## La5PS4 [I4/mmm]
r²SCAN+rVV10 results
remark: metallic, and in good metals electrons carry most of the heat
bulk over shear modulus: 1.89
longitudinal sound speed: 5.15 km/s
transverse sound speed: 2.87 km/s
mean sound speed: 3.19 km/s
Debye temperature: 322 K
minimum lattice thermal conductivity: 0.70 W/(m K)

## MgMoO4·H2O [P-1]
r²SCAN results
bulk over shear modulus: 1.70
longitudinal sound speed: 5.50 km/s
transverse sound speed: 3.16 km/s
mean sound speed: 3.51 km/s
Debye temperature: 459 K
minimum lattice thermal conductivity: 1.3 W/(m K)

## MgNi4O8 [R-3m]
r²SCAN+U results
bulk over shear modulus: 1.66
longitudinal sound speed: 6.90 km/s
transverse sound speed: 3.99 km/s
mean sound speed: 4.43 km/s
Debye temperature: 606 K
minimum lattice thermal conductivity: 1.8 W/(m K)

## Sc5Sn3 [P6_3/mcm]
r²SCAN results
remark: metallic, and in good metals electrons carry most of the heat
bulk over shear modulus: 1.38
longitudinal sound speed: 5.44 km/s
transverse sound speed: 3.30 km/s
mean sound speed: 3.65 km/s
Debye temperature: 380 K
minimum lattice thermal conductivity: 0.82 W/(m K)

## Ag3VS4 [P-43m]
r²SCAN+rVV10 results
bulk over shear modulus: 3.00
longitudinal sound speed: 3.12 km/s
transverse sound speed: 1.50 km/s
mean sound speed: 1.68 km/s
Debye temperature: 169 K
minimum lattice thermal conductivity: 0.39 W/(m K)

## YPtP [P6_3/mmc]
r²SCAN results
bulk over shear modulus: 2.59
longitudinal sound speed: 4.76 km/s
transverse sound speed: 2.40 km/s
mean sound speed: 2.69 km/s
Debye temperature: 300 K
minimum lattice thermal conductivity: 0.75 W/(m K)

## CsSrF3 [Pm-3m]
r²SCAN results
bulk over shear modulus: 2.05
longitudinal sound speed: 4.17 km/s
transverse sound speed: 2.27 km/s
mean sound speed: 2.53 km/s
Debye temperature: 271 K
minimum lattice thermal conductivity: 0.62 W/(m K)

## Mg5In4 [I4/mmm]
r²SCAN results
remark: metallic, and in good metals electrons carry most of the heat
bulk over shear modulus: 3.11
longitudinal sound speed: 3.75 km/s
transverse sound speed: 1.78 km/s
mean sound speed: 2.00 km/s
Debye temperature: 209 K
minimum lattice thermal conductivity: 0.50 W/(m K)

## YTi2TaO8 [C2/m]
r²SCAN results
bulk over shear modulus: 1.78
longitudinal sound speed: 6.72 km/s
transverse sound speed: 3.81 km/s
mean sound speed: 4.24 km/s
Debye temperature: 552 K
minimum lattice thermal conductivity: 1.5 W/(m K)

## Nb4MoSe9S [R3m]
r²SCAN+rVV10 results
remark: metallic, and in good metals electrons carry most of the heat
bulk over shear modulus: 1.70
longitudinal sound speed: 3.69 km/s
transverse sound speed: 2.12 km/s
mean sound speed: 2.35 km/s
Debye temperature: 251 K
minimum lattice thermal conductivity: 0.57 W/(m K)

## zinc-blende HgSe [F-43m]
r²SCAN+rVV10 results
bulk over shear modulus: 4.25
longitudinal sound speed: 2.96 km/s
transverse sound speed: 1.25 km/s
mean sound speed: 1.42 km/s
Debye temperature: 137 K
minimum lattice thermal conductivity: 0.32 W/(m K)
experiment: Debye temperature = 151 K

## Er2Cu(SO4)2(TeO3)2 [P-1]
r²SCAN results
bulk over shear modulus: 1.62
longitudinal sound speed: 4.45 km/s
transverse sound speed: 2.59 km/s
mean sound speed: 2.87 km/s
Debye temperature: 363 K
minimum lattice thermal conductivity: 0.96 W/(m K)

## Sr6AsP2N [P2_1/c]
r²SCAN+rVV10 results
bulk over shear modulus: 2.21
longitudinal sound speed: 4.27 km/s
transverse sound speed: 2.27 km/s
mean sound speed: 2.54 km/s
Debye temperature: 244 K
minimum lattice thermal conductivity: 0.51 W/(m K)

## Y3Ru2Ag [P4/mmm]
r²SCAN results
remark: metallic, and in good metals electrons carry most of the heat
bulk over shear modulus: 2.26
longitudinal sound speed: 4.40 km/s
transverse sound speed: 2.32 km/s
mean sound speed: 2.60 km/s
Debye temperature: 280 K
minimum lattice thermal conductivity: 0.66 W/(m K)

## Ba2SrZn2P4 [C2/m]
r²SCAN+rVV10 results
bulk over shear modulus: 1.63
longitudinal sound speed: 4.66 km/s
transverse sound speed: 2.71 km/s
mean sound speed: 3.00 km/s
Debye temperature: 308 K
minimum lattice thermal conductivity: 0.67 W/(m K)

## ZrFeCoGe2 [I-4m2]
r²SCAN results
remark: metallic, and in good metals electrons carry most of the heat
bulk over shear modulus: 2.65
longitudinal sound speed: 5.34 km/s
transverse sound speed: 2.68 km/s
mean sound speed: 3.00 km/s
Debye temperature: 362 K
minimum lattice thermal conductivity: 0.97 W/(m K)

## Sc3ZrSb4 [Cmmm]
r²SCAN+rVV10 results
remark: metallic, and in good metals electrons carry most of the heat
bulk over shear modulus: 1.75
longitudinal sound speed: 4.85 km/s
transverse sound speed: 2.77 km/s
mean sound speed: 3.07 km/s
Debye temperature: 313 K
minimum lattice thermal conductivity: 0.68 W/(m K)

## Hf4Co7Ge6 [Im-3m]
r²SCAN results
remark: metallic, and in good metals electrons carry most of the heat
bulk over shear modulus: 1.58
longitudinal sound speed: 5.43 km/s
transverse sound speed: 3.18 km/s
mean sound speed: 3.53 km/s
Debye temperature: 436 K
minimum lattice thermal conductivity: 1.1 W/(m K)

## YSc2Rh [Pnma]
r²SCAN results
remark: metallic, and in good metals electrons carry most of the heat
bulk over shear modulus: 3.79
longitudinal sound speed: 4.35 km/s
transverse sound speed: 1.92 km/s
mean sound speed: 2.17 km/s
Debye temperature: 226 K
minimum lattice thermal conductivity: 0.56 W/(m K)

## ordered Mg0.5Zn0.5Ag3 [P4/mmm]
r²SCAN results
remark: metallic, and in good metals electrons carry most of the heat
bulk over shear modulus: 3.32
longitudinal sound speed: 3.86 km/s
transverse sound speed: 1.79 km/s
mean sound speed: 2.02 km/s
Debye temperature: 234 K
minimum lattice thermal conductivity: 0.63 W/(m K)

## SrAg5Ge2 [Immm]
r²SCAN results
remark: metallic, and in good metals electrons carry most of the heat
bulk over shear modulus: 3.07
longitudinal sound speed: 3.63 km/s
transverse sound speed: 1.73 km/s
mean sound speed: 1.95 km/s
Debye temperature: 211 K
minimum lattice thermal conductivity: 0.52 W/(m K)

## Sc4C2BiS [P-6m2]
r²SCAN results
remark: metallic, and in good metals electrons carry most of the heat
bulk over shear modulus: 1.57
longitudinal sound speed: 6.14 km/s
transverse sound speed: 3.61 km/s
mean sound speed: 4.00 km/s
Debye temperature: 462 K
minimum lattice thermal conductivity: 1.1 W/(m K)

## MoCr3B4 [Imm2]
r²SCAN results
remark: metallic, and in good metals electrons carry most of the heat
bulk over shear modulus: 1.20
longitudinal sound speed: 9.10 km/s
transverse sound speed: 5.72 km/s
mean sound speed: 6.29 km/s
Debye temperature: 905 K
minimum lattice thermal conductivity: 2.7 W/(m K)

## Ag3SnSe4 [I-42m]
r²SCAN+rVV10 results
remark: metallic, and in good metals electrons carry most of the heat
bulk over shear modulus: 6.17
longitudinal sound speed: 3.38 km/s
transverse sound speed: 1.23 km/s
mean sound speed: 1.40 km/s
Debye temperature: 140 K
minimum lattice thermal conductivity: 0.36 W/(m K)